Computed values

Formula  Symmetry  System  Functional  Remark  Result
180° wall between polar domains on the (31$\bar{4}$0) plane of wurtzite BN  -  IDB* with kinks 3.5 u.c. apart, migration step = shift of the existing kinks, +2% biaxial strain ⊥ c  r2SCAN+rVV10  not checked against measurements; small changes of the gap are unreliable  computed E$_{gap}$ (of a single domain, on the supercell's k-mesh) 5.9 eV; computed E$_{gap}$ (with the walls, on the supercell's k-mesh) 5.8 eV; valence band maximum relative to that of a single domain -0.01 eV; CBO relative to a single domain -0.07 eV
a-SiO$_{2}$ (4.1 OH/nm²)  -  reaction O-[C8H11O2Si]* + Ru(EtCp)2 → O-Ru(EtCp)* + [C8H11O2Si]EtCp (Ru(EtCp)2 = bis(ethylcyclopentadienyl)ruthenium) at a full inhibitor layer of trimethoxy(phenyl)silane (bound by SiPh(OMe)3 + H* → SiC8H11O2* + CH4O; 2.1 per nm²), less one molecule per cell,, 10 Pa gas pressure, 1.45 nm² cell  transition-state theory on r2SCAN+rVV10  not checked against measurements; a higher saddle may lie on the way; from a constrained structure, not a true saddle; one patch of a glass that a learned potential made; the reference layer relaxed to a lower form; the slab has a lower form; with estimated vibrations  log10 of the pre-exponential factor for the reaction from the adsorbed state in s⁻¹ at 250 °C 12.9; log10 k$_{fwd}$ (k$_{fwd}$ in s⁻¹, adsorbed reactant) at 250 °C -31.8
an isolated pair of neutral C and Tc atoms  -  lowest electronic state found, relative to the separate atoms  scalar-relativistic LDA  not checked against measurements  interaction energy at a separation of 1 Å 25.55 eV; interaction energy at a separation of 1.1 Å 10.49 eV; interaction energy at a separation of 1.2 Å 1.779 eV; interaction energy at a separation of 1.3 Å -3.230 eV; interaction energy at a separation of 1.4 Å -6.107 eV
the reaction Mo(PF3)4* → Mo(PF3)3* + PF3* on Si-terminated Mo3Si(110)  -  -  rev-vdW-DF2  -  d(Mo–P) at the transition state for the bond being cleaved 3.40 Å; magnitude of the TS imaginary frequency with the slab atoms held fixed 68 cm-1; Q$_{ads}$^TS (Bader, net) -0.33 e; ZPE difference between transition state and initial state -0.06 eV
a-In–Ga–Zn–O with cation ratio In:Ga:Zn = 1:4:1  -  O atom (bonded to 3 Ga and 1 Zn at 1.93 to 2.10 Å), defect-free, melt-quenched sample 2  HSE06 on r2SCAN geometries  such values missed their lab check; a learned potential made the glass  electric quadrupole coupling constant C_Q of the O-17 nucleus 2.76 MHz
Mo(110) with 3.6×10¹⁴ cm⁻² I adsorbed on the terrace  -  etch step *MoI + *I → MoI2(g) (the Mo is an adatom, and takes I from the terrace), 1.12 nm² supercell  rev-vdW-DF2//r2SCAN+rVV10  not checked against measurements; other bonds change too; the open-shell product is less sure  reaction energy including product desorption 6.48 eV; reaction energy of the product desorption step 6.47 eV; product desorption energy from the most stable adsorption geometry found 6.64 eV
non-crystalline Ga-Zn oxide of metal composition Ga:Zn = 1:1  -  O atom (neighbours Ga at 1.90 Å (which has 4 O), Ga at 1.91 Å (4 O), Ga at 1.94 Å (3 O); 5.8 Å from the defect) at an O vacancy holding one H (charge 0; as H on metal; the missing O was bonded to 1 Ga and 3 Zn; nearest metals Zn at 2.0 Å, Zn at 2.0 Å, Ga at 2.0 Å, Zn at 2.1 Å and Zn at 3.6 Å)  LAK on r2SCAN geometries  a learned potential made the glass; this form is never the stable one in HSE06  s contribution to the local spin moment in the PAW sphere 0.008 electrons; p-projected spin density integrated over the atomic PAW sphere 0.041 electrons
gas-phase dissociation BH(NHMe)2 → BH(NHMe) + NHMe  -  -  ωB97M-V//ωB97X-D3(BJ)  not checked against measurements  bond dissociation energy (BDE) at 0 K 5.30 eV
the reaction cyclo[CH2CH2CH2CHCH]* → cyclo[CH2CH2CHCHCH]* + H* on Al-terminated γ-TiAl(110)  -  -  RPBE//rev-vdW-DF2  -  saddle-point energy with respect to the gaseous reactant 1.53 eV
uncovered Ir(111) surface  -  reaction SiMe3* → SiMe2* + Me* (further dissociation; following SiMe3(NMe2) → SiMe3* + NMe2*; the grafted Si is bonded to one Ir of the surface), 1.02 nm² supercell  r2SCAN+rVV10  -  net Bader charge of the reacting Ir atom at the saddle point -0.03 e; net Bader charge of the reacting Si atom at the saddle point 2.56 e; net Bader charge of the reacting C atom at the saddle point -0.68 e
clean W(110) vs. a-Si$_{3}$N$_{4}$ bearing 4.3 NH$_{2}$/nm² and 4.3 NH/nm²  -  initial uptake of bis(tert-butylimido)bis(dimethylamido)molybdenum with no inhibitor, under 10 Pa of precursor  transition-state theory on r2SCAN+rVV10 (no better than guessing on published processes)  this method missed its lab check on sticking probabilities; first steps on ideal surfaces, not a film's selectivity; one patch of a glass that a learned potential made; the slab has a lower form; this approach missed its lab check on selectivity; uptake on W(110) may be too high  decadic logarithm of the uptake rate ratio r(W(110))/r(Si$_{3}$N$_{4}$) at 150 °C 4.6; decadic logarithm of the uptake rate ratio r(W(110))/r(Si$_{3}$N$_{4}$) at 250 °C 5.5; decadic logarithm of the uptake rate ratio r(W(110))/r(Si$_{3}$N$_{4}$) at 350 °C 6.0
fragmentation of adsorbed COOH into CO and OH adspecies on Al-terminated Al$_{3}$Ta(110)  -  -  harmonic transition-state theory on optB88-vdW//rev-vdW-DF2  the same calculation in rev-vdW-DF2 missed its lab check on barriers  log10(k$_{1}$/s⁻¹), forward step, T = 200 °C 6.4; log10(k$_{1}$/s⁻¹), forward step, T = 300 °C 7.5; log10(k$_{1}$/s⁻¹), forward step, T = 400 °C 8.3; log10 of the reverse rate coefficient in s⁻¹ per surface site at 300 °C, for unit coverages of the reacting species -1.0
P21/c ZrO$_{2}$ co-doped with 6.25% Gd and 3.12% Ce on the cation sublattice, charge-compensated by vacancies on 1.56% of O sites  -  fully relaxed Zr$_{29}$Gd$_{2}$CeO$_{63}$ supercell, one special quasi-random structure  LDA  not checked against measurements; 4f levels left out  computed E$_{gap}$ (counting any defect levels) 1.9 eV
Ru_i in amorphous La$_{2}$Si$_{2}$O$_{7}$  -  q = 0, mean over supercells  DD-PBE0 on r2SCAN geometries  not checked against measurements; a learned potential made the glass  barrier to diffuse 10 Å from its lowest-energy site 2.12 eV
a bilayer of α-In2Se3 (fourfold side down) on α-In2Se3 (fourfold side up) sliding from AcBbA BcCaB to AcBbA CaAbC stacking  -  at +4% biaxial strain, sites lettered from the bottom, anions in capitals  optB86b-vdW  not checked against measurements; sensitive to the choice of valence shells  shear DW energy (FK model) 0.650 eV/nm; Frenkel-Kontorova tensile soliton energy 1.165 eV/nm; tensile DW width (FK model) 4.98 nm
InGaZnO$_{4}$ quenched into the amorphous state at 3 K ps⁻¹  -  Zn atom (bonded to 4 O; 3.40 Å from the defect) at an O vacancy holding one H (charge -1; as H on metal; the missing O was bonded to 2 In, 1 Ga and 1 Zn; nearest metals In at 1.3 Å, In at 2.1 Å, Ga at 2.3 Å, Zn at 2.7 Å and Ga at 3.4 Å)  r2SCAN  not checked against measurements; a learned potential made the glass; metals trap two of the electrons, and in HSE06 such forms are almost never as stable as charge +1; without the cell's charged background, about 0.2 eV higher per unit of positive charge; with the core hole its sign may differ  initial-state zinc 1s core-electron binding energy minus its mean value in the film without defects 0.55 eV; initial-state contribution to the Zn 1s binding energy shift, referenced to the same atom with no defect present 0.29 eV
clean (110) surface of tungsten  -  reaction HfCl4 → HfCl3* + Cl* at a full inhibitor layer of trimethoxy(propyl)silane (bound by Si(nPr)(OMe)3 → SiC5H13O2* + CH2O* + ½ H2; 2.0 per nm²), surface cell area 1.48 nm²  r2SCAN+rVV10  not checked against measurements; a lower path may exist; the inhibitors move aside, over an unknown barrier; the top may be a constrained point on the way into the layer  transition-state energy referenced to the reactants at infinite separation -0.46 eV; change in transition-state energy due to the inhibitor (inhibited − uninhibited, most favorable site on each) 2.56 eV
diamond cubic Si  Fd$\bar{3}$m, #227  vacancy-vacancy pair (VSi–VSi), charge -1, spin 1/2, about Cs symmetry, nucleus: Si with 4 Si at 2.36 to 2.40 Å, 4.32 Å from the atom with the most spin, mean of 2 alike  HSE06  the ground state is unsure; may not be the lowest state of this charge; may be spin-contaminated; not the lowest state that a search found  Voronoi spin population of the atom 0.046 electrons; atomic s spin population ρ$_{s}$ (PAW sphere) 0.004 electrons; p-projected spin magnetization within the atom's PAW sphere 0.011 electrons; d-projected spin magnetization within the atom's PAW sphere 0.002 electrons
a-Ta$_{2}$O$_{5}$ (4.7 OH/nm²)  -  reaction O-H* + MoO2Cl2 → O-MoO2Cl* + HCl at a full inhibitor layer of bis(dimethylamino)dimethylsilane (bound by SiMe2(NMe2)2 + H* → SiC4H12N* + C2H7N; 3.1 per nm²), surface cell area 1.27 nm²  optB88-vdW//r2SCAN+rVV10  not checked against measurements; one patch of a glass that a learned potential made; the slab has a lower form  ΔE$_{rxn}$ (separated reactants → adsorbed products) 0.39 eV
fully strained (unrelaxed in-plane) epitaxial Pd layer on Nb(110)  -  3 monolayers  r2SCAN+rVV10  -  work function (WF) 5.05 eV; d$_{min}$(first layer–Nb_sub) 2.68 Å; Bader charge per atom in the first layer -0.42 e; magnitude of the Hirshfeld spin moment per top-layer atom 0.29 μB; top-layer ε$_{d}$ relative to E$_{F}$ -1.58 eV
H interstitial in amorphous In-Ga-Zn-O (In:Ga:Zn = 3:2:1)  -  average over sites  HSE06 (relaxed in HSE06) + transition-state theory with r2SCAN prefactors  a learned potential made the glass; not checked against measurements; in r2SCAN it would probably ionise first at some sites  log10 of the hop rate (s⁻¹) for the lowest-barrier H jump between metal atoms, charge state -1, 100 °C 3.0; log10 of the hop rate (s⁻¹) for the lowest-barrier H jump between metal atoms, charge state -1, 250 °C 5.8; log10 of the hop rate (s⁻¹) for the lowest-barrier H jump between metal atoms, charge state -1, 400 °C 7.4
gas-phase dissociation MeC≡CMe → CH3CC + CH3  -  parent molecule: 2-butyne  B2GP-PLYP-D3(BJ)//ωB97X-D3(BJ)  not checked against measurements  bond dissociation energy (BDE) at 0 K 5.44 eV
conversion of NH$_{3}$ and Si(OH)$_{2}$(SiH$_{3}$)$_{2}$ to Si(OH)$_{2}$(NH$_{2}$)(SiH$_{3}$) and SiH$_{4}$ in an aqueous medium  -  1 M undissociated species in pure water, implicit solvent only  DLPNO-CCSD(T)/CBS//B3LYP-D4 plus ωB97M-V/SMD solvation  checked against only a few measurements  reaction free energy at 25 °C -77.5 kJ mol⁻¹
the reaction CH2CHCH2* + O* → CH2CCH2* + OH* on Ru(0001)  -  -  RPBE//rev-vdW-DF2  not checked against measurements  ΔE of reaction with adsorbates at infinite separation 0.53 eV
ZrO$_{2}$ + 6.25 at.% Gd (cation basis), orthorhombic Pbca, antipolar, with 1.56% of O sites empty to balance the dopant charge  -  in-plane cell vectors of the polar phase's (111) plane scaled by +3% biaxial strain, own orientation of lowest energy, one special quasi-random Zr$_{30}$Gd$_{2}$O$_{63}$ cell  PBEsol  not checked against measurements  total energy minus that of the monoclinic film 34.5 meV per formula unit
addition WOCl$_{4}$(g) + N$_{2}$H$_{4}$(g) → W(NH$_{2}$NH)(OH)Cl$_{4}$(g)  -  -  transition-state theory with Eckart tunneling on PW6B95-D3(BJ)//ωB97X-D3(BJ)  not checked against measurements; may be far slower at low pressure  log10 of the high-pressure-limit rate constant (cm³ molecule⁻¹ s⁻¹) at 100 °C -20.2; log10 of the high-pressure-limit rate constant (cm³ molecule⁻¹ s⁻¹) at 200 °C -19.3; log10 of the high-pressure-limit rate constant (cm³ molecule⁻¹ s⁻¹) at 300 °C -18.6; log10 of the high-pressure-limit rate constant (cm³ molecule⁻¹ s⁻¹) at 400 °C -18.0
substitution of H$_{2}$O$_{2}$ for H$_{2}$O in aqueous [RuO(H$_{2}$O)$_{5}$]²⁺ to form [Ru(HO$_{2}$)(OH)(H$_{2}$O)$_{4}$]²⁺  -  ligand, in any protonation state: peroxide  r2SCAN-D4/SMD//B3LYP-D4 with 12 explicit outer waters  not checked against measurements, and ωB97M-V/SMD's mean absolute error on binding constants is 1.8 log units  common logarithm of the reaction equilibrium constant at 25 °C 9.2
P_Mo in MoSi$_{2}$(10$\bar{1}$1) (hexagonal, Si termination, site depth 1.7 Å)  -  P displaced from the lattice site after relaxation  RPBE on rescaled rev-vdW-DF2 geometries  the same calculation in rev-vdW-DF2 missed its lab check on pure metals; metastable, as the impurity lies lower away from the site  substitution energy of P for Mo (P referenced to gas-phase PH$_{3}$ minus 3/2 H$_{2}$, Mo to solid Mo) 1.99 eV; segregation energy relative to the equivalent site 4.6 Å below the surface (negative if this site is favored) -2.36 eV
NbS  P$\bar{6}$m2, #187  -  r2SCAN + spin-orbit coupling  not checked against measurements  product of bulk resistivity and electron mean free path for current along a, with constant mean free path 9.75 ×10⁻¹⁶ Ω m²; resistivity–mean free path product for transport along c, constant-λ approximation 6.32 ×10⁻¹⁶ Ω m²; directionally averaged resistivity–mean free path product, constant-λ approximation 8.26 ×10⁻¹⁶ Ω m²
HfSiO$_{4}$  I4$_{1}$/amd, #141  interstitial fluorine (F$_{i}$)  DD-RSH-CAM  a lower state may be missing; this method missed its lab check  lower end of the stable charge-state range -1 e
cubic GaAs  -  carbon-hydrogen pair (C$_{As}$–H$_{i}$), charge 0, C3v symmetry, local vibrational mode: the highest of 4, mainly a stretch of C-H  HSE06 at r2SCAN's lattice  -  vibrational wavenumber in the harmonic approximation using a cell with 64 sites and a single k point 2915 cm-1
gaseous InH2(iPr)  -  name: dihydrido(isopropyl)indium  ωB97M-V//ωB97X-D3(BJ)  -  cation relaxation energy (E$_{relaxed}$ − E$_{neutral}$ geometry) -1.03 eV; ΔE$_{relax}$ (anion, neutral geometry → anion geometry) -0.30 eV